First-principles data

We ran CAM-B3LYP on CsCa2TaO5 (cesium calcium tantalum oxide) in Immm (remark: without LO-TO splitting) and found that its ω_max(Γ) is 745 cm⁻¹.
When NiAs-type scandium monotelluride ([11-20] axis strained uniaxially by +3%) is calculated with PET-MAD-S 1.6 (machine-learned potential) (remark: without LO-TO splitting), the ω_max(Γ) is 206 cm⁻¹.
When Zn3Be2Se4Te in Imm2 is calculated with PET-MAD-S 1.6+D3(BJ) (machine-learned potential), the enthalpy of formation is -0.78 eV/atom.
When MoCo intermetallic in P4/mmm (-2% (001) biaxial strain) is calculated with BEEF-vdW, the lowest optical phonon frequency at Γ (imaginary shown as negative) is 176.7 cm⁻¹.
When NbCu2 intermetallic in I4/mmm is calculated with r2SCAN meta-GGA, the cell volume per atom is 13.7 Å3/atom.
We ran r2SCAN meta-GGA on CaMgZn intermetallic in I4mm and found that its intrinsic resistivity at 300 K is 15.0 μΩ cm.
When titanium aluminide in Pnma is calculated with GGA-PBEsol, the cell volume per atom is 15.8 Å3/atom.
When KB2NbO6 in R-3 is calculated with r2SCAN meta-GGA (remark: without LO-TO splitting), the ω_max(Γ) is 1224 cm⁻¹.
When Rb2AgRhH6 in P-3m1 is calculated with mBEEF, the directionally averaged hole effective mass (harmonic mean) is 1.533 mₑ.
We ran r2SCAN+rVV10 on Co2NiSn4 intermetallic in R-3m (at the lattice parameters of Co2AgSn4) and found that its D(E) averaged from about 0.2 eV below to about 0.2 eV above EF is 0.659 states/eV per atom.
When Cu2HgPbS4 (copper mercury lead sulfide) in I-42m (-1% (001) biaxial strain) is calculated with GGA-PBEsol (remark: without LO-TO splitting), the ω_max(Γ) is 293 cm⁻¹.
When NbW4MoC6 (niobium tungsten molybdenum carbide) in P-6m2 is calculated with GGA-PBEsol, the calculated energy gap is 0.00 eV.